Calculated properties

HSE06+D3 predicts that C6H4F8N2O6 (P-1) (at 1 GPa) has a computed electronic band gap of 6.3 eV.
DFT (LDA) gives tetragonal ZnPt6Mn (P4/mmm, tetragonal) (remark: doubtful: it includes the strain energy of another functional's geometry) an E_form of -0.3 eV/atom.
MS-B86bl predicts that Sc3CoGa3Ge2 (P-62m) has an average DOS within approximately ±0.2 eV of the Fermi level of 0.291 states/eV per atom.
DFT-PBEsol gives tetragonal Ga3MoZr4 (I4/mcm, tetragonal) (at 4 GPa) an average DOS within approximately ±0.4 eV of the Fermi level of 0.885 states/eV per atom.
evGW0@r2SCAN predicts that monoclinic Zn4BeMgS6 (Cm, monoclinic) (+2% [100] uniaxial strain) has a computed electronic band gap of 4.4 eV.
DFT-PBEsol predicts that cubic IrFe3N (Pm-3m, cubic) has a volumetric mass density of 11.61 g/cm^3, an average nearest-neighbor distance ⟨dNN⟩ of 2.040 Å, a length of lattice vector a of 3.767 Å and a mean distance d_avg of the 2 nearest atoms from the Fe site of 1.883 Å.
DFT-PBEsol gives tetragonal Al5NiPtRu3 (P4mm, tetragonal) (strained +1.5% in shear between [001] and [100]) an average DOS within approximately ±0.2 eV of the Fermi level of 0.434 states/eV per atom, a strain energy of 1.030 meV atom⁻¹ and a shear stress τ of 1.687 GPa.
DFT-r2SCAN predicts that Zr3MoRu2Si3 (Amm2) (-1.5% uniaxial strain along [001], other dimensions held) has a strain energy of 4.315 meV atom⁻¹ and a uniaxial tensile stress (negative in compression) of -5.594 GPa.